Calculated properties

r²SCAN+U+rVV10 gives Br8 Cs1 Mn1 Pb2 (P-1) an enthalpy of formation of -1.17 eV atom⁻¹.
DFT (r2SCAN) gives Co4 Fe3 (I4/mmm) an enthalpy of formation of -0.19 eV atom⁻¹.
r²SCAN+rVV10 gives K1 Mn1 Np1 Se3 (P21/m) an enthalpy of formation of -1.50 eV atom⁻¹.
DFT (r2SCAN) gives Sr2CaBiO6 (C2/m) an enthalpy of formation of -2.22 eV atom⁻¹.
DFT (r2SCAN) predicts that Rh4 Sc1 (I4/m) has an enthalpy of formation of -0.44 eV atom⁻¹.
DFT (r2SCAN) predicts that YCo2Ga2 (I4/mmm) has an enthalpy of formation of -0.37 eV atom⁻¹.
DFT (r2SCAN) predicts that Tl2BaTiF8 (P2/m) has an enthalpy of formation of -3.22 eV atom⁻¹.
r²SCAN+U gives Ba2CoF6 (Cmce) an enthalpy of formation of -3.56 eV atom⁻¹.